Relaxed structures from a DFT study of Al(N(CH3)2)Cl adsorbed on Al/Ru-terminated RuAl(110)

They can include metastable forms and reference structures, such as a clean host or a free molecule. Learned potentials proposed many of the starting structures, and made any amorphous part.

A slab (Al33C2ClH6NRu32), relaxed in rev-vdW-DF2 with the first 32 atoms held:
75
Lattice="10.3674 0 0 -3.4558 9.7744 0 0 0 22.5" pbc="T T F"
Ru 0.864 1.222 6
Al 3.456 1.222 6
Ru 6.048 1.222 6
Al 8.639 1.222 6
Al 0 3.665 6
Ru 2.592 3.665 6
Al 5.184 3.665 6
Ru 7.776 3.665 6
Ru -0.864 6.109 6
Al 1.728 6.109 6
Ru 4.32 6.109 6
Al 6.912 6.109 6
Al -1.728 8.553 6
Ru 0.864 8.553 6
Al 3.456 8.553 6
Ru 6.048 8.553 6
Al 0 0 8.116
Ru 2.592 0 8.116
Al 5.184 0 8.116
Ru 7.776 0 8.116
Ru -0.864 2.444 8.116
Al 1.728 2.444 8.116
Ru 4.32 2.444 8.116
Al 6.912 2.444 8.116
Al -1.728 4.887 8.116
Ru 0.864 4.887 8.116
Al 3.456 4.887 8.116
Ru 6.048 4.887 8.116
Ru -2.592 7.331 8.116
Al 0 7.331 8.116
Ru 2.592 7.331 8.116
Al 5.184 7.331 8.116
Ru 0.86 1.22 10.216
Al 3.454 1.214 10.206
Ru 6.04 1.23 10.21
Al 8.627 1.204 10.172
Ru 2.584 3.665 10.218
Al 5.181 3.676 10.215
Ru 7.775 3.661 10.214
Ru -0.863 6.102 10.219
Al 1.715 6.09 10.225
Ru 4.309 6.124 10.21
Al 6.905 6.104 10.204
Ru 0.882 8.547 10.209
Ru 6.058 8.548 10.209
Al -1.716 8.554 10.214
Al 3.469 8.571 10.212
Al 0.014 3.683 10.263
Ru 2.622 0.006 12.305
Ru 7.81 0.049 12.305
Al 1.702 2.445 12.307
Ru 4.306 2.429 12.29
Ru 9.47 2.398 12.326
Al -1.716 4.855 12.31
Al 3.477 4.88 12.315
Ru 6.047 4.918 12.305
Al -0.012 7.348 12.314
Ru 2.599 7.34 12.279
Ru 7.767 7.311 12.288
Al 5.17 7.365 12.343
Al 1.763 9.773 12.343
Al 6.882 2.471 12.359
Al -3.421 9.754 12.357
Ru 0.909 4.952 12.507
Al -0.166 3.325 14.43
N 0.811 4.932 14.732
H 2.658 3.91 15.046
H -0.944 6.125 14.968
H 2.723 5.674 15.31
H 0.588 6.98 15.287
C 2.098 4.772 15.439
C 0.062 6.013 15.401
Cl -0.542 2.443 16.341
H 1.921 4.614 16.518
H -0.04 5.794 16.479

A slab (Al33C2ClH6NRu32), relaxed in rev-vdW-DF2 with the first 32 atoms held:
75
Lattice="10.3674 0 0 -3.4558 9.7744 0 0 0 22.5" pbc="T T F"
Ru 0.864 1.222 6
Al 3.456 1.222 6
Ru 6.048 1.222 6
Al 8.639 1.222 6
Al 0 3.665 6
Ru 2.592 3.665 6
Al 5.184 3.665 6
Ru 7.776 3.665 6
Ru -0.864 6.109 6
Al 1.728 6.109 6
Ru 4.32 6.109 6
Al 6.912 6.109 6
Al -1.728 8.553 6
Ru 0.864 8.553 6
Al 3.456 8.553 6
Ru 6.048 8.553 6
Al 0 0 8.116
Ru 2.592 0 8.116
Al 5.184 0 8.116
Ru 7.776 0 8.116
Ru -0.864 2.444 8.116
Al 1.728 2.444 8.116
Ru 4.32 2.444 8.116
Al 6.912 2.444 8.116
Al -1.728 4.887 8.116
Ru 0.864 4.887 8.116
Al 3.456 4.887 8.116
Ru 6.048 4.887 8.116
Ru -2.592 7.331 8.116
Al 0 7.331 8.116
Ru 2.592 7.331 8.116
Al 5.184 7.331 8.116
Ru 0.871 1.213 10.212
Al 3.457 1.228 10.206
Ru 6.053 1.224 10.217
Al 8.651 1.239 10.171
Al -0.013 3.647 10.213
Ru 2.574 3.67 10.208
Al 5.172 3.663 10.214
Ru 7.765 3.67 10.208
Ru -0.853 6.094 10.211
Al 1.74 6.129 10.226
Ru 4.32 6.115 10.218
Al 6.92 6.115 10.203
Al -1.724 8.542 10.216
Ru 0.872 8.551 10.217
Ru 6.05 8.558 10.21
Al 3.442 8.536 10.267
Ru 2.605 0.013 12.293
Ru 7.815 0.05 12.333
Al 1.692 2.445 12.345
Ru 4.289 2.439 12.304
Ru 9.468 2.389 12.305
Al -1.712 4.85 12.343
Ru 0.857 4.878 12.28
Al 3.468 4.869 12.311
Ru 6.06 4.909 12.284
Al -0.017 7.339 12.318
Ru 7.776 7.298 12.305
Al 5.172 7.37 12.303
Al 1.748 9.77 12.3
Al 6.875 2.465 12.357
Al -3.423 9.742 12.36
Ru 2.554 7.266 12.506
Al 3.519 8.925 14.419
N 2.778 7.198 14.728
H 4.684 6.243 14.875
H 0.824 7.954 15.133
H 3.292 5.185 15.224
H 0.996 6.184 15.306
C 3.686 6.213 15.342
C 1.5 7.154 15.469
Cl 6.993 0.189 16.289
H 3.797 6.419 16.422
H 1.684 7.285 16.55

A slab (Al33C2ClH6NRu32), relaxed in rev-vdW-DF2 with the first 32 atoms held:
75
Lattice="10.3674 0 0 -3.4558 9.7744 0 0 0 22.5" pbc="T T F"
Ru 0.864 1.222 6
Al 3.456 1.222 6
Ru 6.048 1.222 6
Al 8.639 1.222 6
Al 0 3.665 6
Ru 2.592 3.665 6
Al 5.184 3.665 6
Ru 7.776 3.665 6
Ru -0.864 6.109 6
Al 1.728 6.109 6
Ru 4.32 6.109 6
Al 6.912 6.109 6
Al -1.728 8.553 6
Ru 0.864 8.553 6
Al 3.456 8.553 6
Ru 6.048 8.553 6
Al 0 0 8.116
Ru 2.592 0 8.116
Al 5.184 0 8.116
Ru 7.776 0 8.116
Ru -0.864 2.444 8.116
Al 1.728 2.444 8.116
Ru 4.32 2.444 8.116
Al 6.912 2.444 8.116
Al -1.728 4.887 8.116
Ru 0.864 4.887 8.116
Al 3.456 4.887 8.116
Ru 6.048 4.887 8.116
Ru -2.592 7.331 8.116
Al 0 7.331 8.116
Ru 2.592 7.331 8.116
Al 5.184 7.331 8.116
Ru 0.853 1.21 10.194
Al 3.46 1.22 10.225
Ru 6.044 1.232 10.223
Al 8.629 1.217 10.171
Ru 2.59 3.68 10.199
Al 5.176 3.663 10.23
Ru 7.77 3.668 10.215
Ru -0.868 6.098 10.221
Al 1.718 6.099 10.227
Ru 4.316 6.12 10.213
Al 6.906 6.11 10.191
Al -1.716 8.553 10.223
Ru 0.872 8.553 10.214
Al 3.46 8.567 10.214
Ru 6.051 8.551 10.209
Al 0.005 3.671 10.277
Al 1.729 2.427 12.2
Ru 7.821 0.07 12.299
Ru 4.311 2.43 12.345
Al -1.693 4.822 12.332
Al 3.488 4.878 12.321
Ru 6.068 4.942 12.291
Al -0.018 7.338 12.323
Ru 2.602 7.341 12.285
Ru 7.756 7.28 12.282
Al 5.161 7.385 12.345
Al -3.404 9.745 12.332
Ru -0.822 9.759 12.341
Al 5.224 0 12.355
Ru 9.461 2.359 12.377
Al 6.872 2.492 12.377
Ru 0.925 4.92 12.431
H 2.161 0.412 14.244
H 3.567 2.611 14.41
Al 0.284 3.138 14.357
Cl 0.53 5.258 15.006
C 1.686 0.813 15.25
H 0.686 0.36 15.29
N 1.648 2.231 15.286
C 2.96 2.803 15.381
H 2.926 3.892 15.51
H 2.339 0.379 16.025
H 3.559 2.344 16.186

A slab (Al33C2ClH6NRu32), relaxed in rev-vdW-DF2 with the first 32 atoms held:
75
Lattice="10.3674 0 0 -3.4558 9.7744 0 0 0 22.5" pbc="T T F"
Ru 0.864 1.222 6
Al 3.456 1.222 6
Ru 6.048 1.222 6
Al 8.639 1.222 6
Al 0 3.665 6
Ru 2.592 3.665 6
Al 5.184 3.665 6
Ru 7.776 3.665 6
Ru -0.864 6.109 6
Al 1.728 6.109 6
Ru 4.32 6.109 6
Al 6.912 6.109 6
Al -1.728 8.553 6
Ru 0.864 8.553 6
Al 3.456 8.553 6
Ru 6.048 8.553 6
Al 0 0 8.116
Ru 2.592 0 8.116
Al 5.184 0 8.116
Ru 7.776 0 8.116
Ru -0.864 2.444 8.116
Al 1.728 2.444 8.116
Ru 4.32 2.444 8.116
Al 6.912 2.444 8.116
Al -1.728 4.887 8.116
Ru 0.864 4.887 8.116
Al 3.456 4.887 8.116
Ru 6.048 4.887 8.116
Ru -2.592 7.331 8.116
Al 0 7.331 8.116
Ru 2.592 7.331 8.116
Al 5.184 7.331 8.116
Ru 0.853 1.237 10.21
Al 3.448 1.216 10.204
Ru 6.048 1.215 10.219
Al 8.627 1.202 10.226
Al 0.013 3.684 10.212
Ru 2.602 3.661 10.208
Al 5.196 3.667 10.214
Ru 7.793 3.66 10.208
Ru -0.871 6.117 10.21
Al 1.716 6.092 10.172
Ru 4.315 6.107 10.216
Al 6.91 6.102 10.206
Ru 0.863 8.548 10.213
Al -1.731 8.563 10.215
Ru 6.04 8.553 10.218
Al 3.47 8.57 10.264
Ru 2.592 0.031 12.305
Ru 4.31 2.424 12.286
Ru -0.857 2.453 12.279
Al 1.714 2.478 12.342
Al 6.9 2.46 12.313
Al -1.693 4.886 12.344
Ru 0.898 4.938 12.305
Ru 6.077 4.892 12.304
Ru 2.556 7.285 12.328
Al 5.16 7.333 12.305
Ru 7.762 7.318 12.291
Al 1.74 9.74 12.309
Al -3.436 9.767 12.316
Al 3.49 4.867 12.357
Al -0.031 7.36 12.359
Ru 7.818 0.064 12.507
Al 3.333 8.194 14.427
N 7.676 0.077 14.731
H 5.859 1.181 14.935
H 6.113 8.93 15.078
H 9.543 0.926 15.31
H 7.342 2.116 15.267
C 6.865 1.124 15.381
C 5.508 9.769 15.451
Cl 3.102 7.236 16.325
H 6.76 0.909 16.46
H 5.33 9.62 16.531

A slab (Al33C2ClH6NRu32), relaxed in rev-vdW-DF2 with the first 32 atoms held:
75
Lattice="10.3674 0 0 -3.4558 9.7744 0 0 0 22.5" pbc="T T F"
Ru 0.864 1.222 6
Al 3.456 1.222 6
Ru 6.048 1.222 6
Al 8.639 1.222 6
Al 0 3.665 6
Ru 2.592 3.665 6
Al 5.184 3.665 6
Ru 7.776 3.665 6
Ru -0.864 6.109 6
Al 1.728 6.109 6
Ru 4.32 6.109 6
Al 6.912 6.109 6
Al -1.728 8.553 6
Ru 0.864 8.553 6
Al 3.456 8.553 6
Ru 6.048 8.553 6
Al 0 0 8.116
Ru 2.592 0 8.116
Al 5.184 0 8.116
Ru 7.776 0 8.116
Ru -0.864 2.444 8.116
Al 1.728 2.444 8.116
Ru 4.32 2.444 8.116
Al 6.912 2.444 8.116
Al -1.728 4.887 8.116
Ru 0.864 4.887 8.116
Al 3.456 4.887 8.116
Ru 6.048 4.887 8.116
Ru -2.592 7.331 8.116
Al 0 7.331 8.116
Ru 2.592 7.331 8.116
Al 5.184 7.331 8.116
Ru 0.855 1.227 10.211
Al 3.468 1.232 10.166
Ru 6.05 1.224 10.207
Al 8.635 1.225 10.205
Al -0.007 3.666 10.205
Ru 2.59 3.665 10.209
Al 5.182 3.666 10.22
Ru 7.774 3.662 10.207
Al 1.735 6.104 10.193
Ru 4.32 6.11 10.209
Al 6.906 6.094 10.166
Al -1.731 8.555 10.232
Al 3.453 8.559 10.205
Ru 6.04 8.559 10.21
Ru -0.845 6.127 10.265
Ru 0.853 8.529 10.265
Ru 7.785 0.026 12.299
Ru 2.613 0.075 12.299
Ru 4.291 2.394 12.298
Ru 9.482 2.426 12.299
Al 6.875 2.469 12.347
Al -1.702 4.861 12.327
Ru 0.908 4.878 12.273
Ru 6.084 4.931 12.298
Ru 2.615 7.292 12.273
Ru 7.712 7.286 12.299
Al -3.437 9.761 12.321
Al 1.761 9.759 12.327
Al 1.697 2.46 12.358
Al 3.506 4.851 12.35
Al 5.158 7.354 12.358
Al 0.016 7.319 12.601
Al -1.681 8.52 14.291
N -0.122 7.415 14.676
H -1.291 5.655 14.963
H 1.152 9.101 14.963
H 0.454 5.454 15.304
H 1.919 7.521 15.306
C -0.404 6.148 15.386
C 0.98 8.101 15.387
Cl -2.603 9.169 16.109
H -0.598 6.341 16.455
H 0.733 8.22 16.456
